First-principles data

compound, symmetry, system, functional, remark, result
ordered InP0.5As0.5, "P-4m2, #115", +3% [001] uniaxial strain, GGA-PBEsol, -, strain energy 3.850 meV per atom; uniaxial stress σ (positive in tension) 1.600 GPa
SnSi4C5, P3m1, +2.25% shear strain between [1-100] and [11-20], GGA-PBE, -, effective mass of electrons 0.34 m0
boron nitride, -, atomically thin sheet, r²SCAN, -, ionization potential (IP) 6.04 eV
Co11 Pd3, "P3m1, #156", -, GGA-PBE, -, computed E_gap 0.00 eV
stannite-type copper cadmium tin selenide, -, (001) in-plane biaxial strain of -0.5%, GGA-PBEsol, doubtful, relative change in the (001) interplanar spacing 0.734 %
Co2PdSi6, P-3m1, -, GGA-PBE, -, V/N 13.9 Å^3/atom
Al1 Ga3 In1 N5, "R3m, #160", -, DFT-LDA, -, effective mass of electrons 0.14 m0
Al3 B2 Ga1 N6, "P31m, #157", -, PET-OMat-S (machine-learned potential), -, "C44 118.0 GPa; Poisson's ratio (Hill) 0.247; hardness (Vickers, empirical estimate) 20.70 GPa; longitudinal sound velocity vl (polycrystalline) 10.23 km s⁻¹; isotropic aggregate VS 5.930 km s⁻¹; Debye temperature from elastic constants 938.5 K"
Co4 Fe1 Ni3, "P-4m2, #115", -, MACE-MPA-0 (machine-learned potential), -, lowest zone-centre optic mode frequency (negative when imaginary) 146.5 cm-1
ordered W0.5Mo0.5Se2, "P-6m2, #187", -, PET-MAD-S 1.6+D3(BJ) (machine-learned potential), -, V/N 20.8 Å^3/atom
Al1 As2 Hg2 Na1, "Ibam, #72", -, GGA-PBE, -, V/N 25.6 Å^3/atom
HfWO4, P21/c, -, GGA-PBE, -, density of electronic states g(E) within roughly 0.4 eV on either side of the Fermi level 0.563 states/eV per atom
Mg1 Pb1 Se1 Te1, "R3m, #160", -, PET-MAD-S 1.6 (machine-learned potential), -, Voigt–Reuss–Hill shear modulus 23.67 GPa; isotropic Young's modulus in the Voigt–Reuss–Hill (VRH) scheme 60.61 GPa; C11 77.35 GPa; C12 31.27 GPa; C13 31.07 GPa; C33 72.35 GPa
PtPdSn2, P-3m1, -, GGA-PBE, without LO-TO splitting, highest Γ-point phonon frequency 196 cm-1
In1 P2 Y1, "P4/mmm, #123", -, DFT-LDA, -, computed E_gap 0.00 eV
rock-salt magnesium monosulfide, "Fm-3m, #225", -, AM05, -, Voigt–Reuss–Hill shear modulus 54.36 GPa; isotropic Young's modulus in the Voigt–Reuss–Hill (VRH) scheme 132.1 GPa; C11 150.0 GPa; C12 40.65 GPa; C44 54.14 GPa